According to HSE06, Ge replacing Al (GeAl) (next to 6 Al, 3 Hf and 3 Nb) in Hf3NbAl2C2 (space group P3m1, No. 156) (1 in 8) has a substitution energy of -0.33 eV.
At the HSE06 level, I substituting for Te in Pb3S2Te (space group P-1) (1 in 4) shows a computed widest gap near the Fermi level of 0.935 eV and a computed gap between filled and empty levels of 0.000 eV.
According to SCAN+rVV10, Nb replacing Zr (NbZr) (12-fold site) in Zr6SiSb2 (space group P31m, No. 157) (1 in 18) (remark: doubtful: it includes the strain energy of another functional's geometry) has a substitution energy of 0.74 eV.
At the r²SCAN+rVV10 level, the (010) surface of Ag2CrGaF8 (space group Cmmm) (7.6 Å film) shows an ionization potential of 6.94 eV.